| Formula | Space group | System | Functional | Remark | Surface energy per unit area [J/m²] |
|---|---|---|---|---|---|
| D022 niobium trialuminide(112) slab | - | - | r2SCAN | - | 1.82 |
| Al3InAs4(110) slab | P-43m, cubic | - | r2SCAN+rVV10 | - | 0.90 |
| CrI2Cl(001) slab | C2/m, monoclinic | - | r2SCAN+rVV10 | - | 0.10 |
| Al3PtNb2(11-20) slab | P63/mmc, hexagonal | - | r2SCAN+rVV10 | - | 2.50 |
| TlPd5Se(113) slab | P4/mmm, tetragonal | - | r2SCAN | - | 0.95 |
| Fe2Ti4As3(131) slab | Amm2, orthorhombic | without spin polarization | r2SCAN | - | 1.43 |
| Sr16GeSi7O32(10-1) slab | P1, triclinic | - | r2SCAN | - | 0.95 |
| AlGa3N4(001) slab | Pm, monoclinic | - | r2SCAN+rVV10 | - | 2.11 |
| Y3Zr2Sb3 | P63/mcm | (0001) surface | r2SCAN+rVV10 | - | 1.46 |
| AuCu4Gd(210) slab | F-43m, cubic | - | r2SCAN | - | 1.60 |
| HZO (HfZrO4) | P21/c, monoclinic | (10-1) slab | r2SCAN | - | 1.40 |
| Te5O4F22(103) slab | I41/a, tetragonal | - | r2SCAN+rVV10 | - | 0.12 |
| CaAs | P-62m | (30-34) surface | r2SCAN+rVV10 | - | 1.01 |
| BiOS(201) slab | Cmce, orthorhombic | - | r2SCAN+rVV10 | perhaps lowered by a distortion | 0.57 |
| Y3MnCo8 | R-3m | (0001) surface | r2SCAN | - | 1.51 |
| BaPd5 | P6/mmm | (10-10) surface | r2SCAN | - | 1.27 |
| Mo7Sc16TeO48(010) slab | Fmmm, orthorhombic | - | r2SCAN | - | 0.96 |
| KGe3AsP2(001) slab | Pnma, orthorhombic | - | r2SCAN+rVV10 | - | 0.40 |
| SnMg3Cs2P4(001) slab | Ibam, orthorhombic | - | r2SCAN+rVV10 | may be polar | 0.87 |
| ZnMoTi2(110) slab | P4/mmm, tetragonal | - | r2SCAN | - | 2.16 |
| Sr2F5 | R-3m | (10-11) surface | r2SCAN+rVV10 | may be polar | 0.59 |
| UNi4Cu | F-43m | (100) surface | r2SCAN | - | 2.24 |
| SnFeRe2(110) slab | F-43m, cubic | - | r2SCAN | - | 1.38 |
| spinel germanium nitride(100) slab | - | alternative slab cut | r2SCAN | - | 2.12 |